Compound; Space group; Functional; Effective mass of electrons [m₀]
KGaSTe; #160; PBEsol; 0.12